Co$_{2}$Sc$_{5}$ (C2/c), (001) face, film thickness 15.8 Å by r2SCAN meta-GGA => average nearest-neighbor distance ⟨d$_{NN}$⟩ 2.454 Å, film thickness (nucleus to nucleus) 14.55 Å, minimum atomic pair distance r$_{min}$ 2.296 Å
As1 Bi1 Cl2 Te2 (Cm) by rev-vdW-DF2 => hole conductivity effective mass (directional harmonic mean) 0.682 mₑ
Rh$_{4}$Mo (I4/m), (110) face, film thickness 8.5 Å by HSE06 hybrid DFT => D(E) averaged from about 0.2 eV below to about 0.2 eV above E$_{F}$ 0.778 states/eV per atom
Rh$_{4}$Zr$_{3}$Mg (R$\bar{3}$m), (11$\bar{2}$0) face, film thickness 11.4 Å by r2SCAN meta-GGA => surface formation energy 1.52 J/m^2